DFT results

ordered W₀.₅Mo₀.₅Se₂ in Pm, carriers: electrons / PBEsol, with HSE06's band energies / best-axis electron mobility from a full-matrix-element calculation 980 cm2/V·s / electron mobility weighted by the density-of-states effective mass to the power 3/2 770 cm2/V·s / electron momentum relaxation time 220 fs / magnitude of the thermoelectric power α for electron doping of 10¹⁸ cm⁻³ within that model 430 μV/K / percentage of n-type resistivity due to acoustic-phonon scattering, rounded to the nearest 5% 35 % / HSE06 electron DOS effective mass 0.96 m_e
kotoite-type cadmium orthoborate, carriers: electrons / PBEsol, with HSE06's band energies / best-axis electron mobility from a full-matrix-element calculation 80 cm2/V·s / electron mobility weighted by the density-of-states effective mass to the power 3/2 18 cm2/V·s / electron momentum relaxation time 17 fs / magnitude of the thermoelectric power α for electron doping of 10¹⁸ cm⁻³ within that model 330 μV/K / HSE06 electron DOS effective mass 0.39 m_e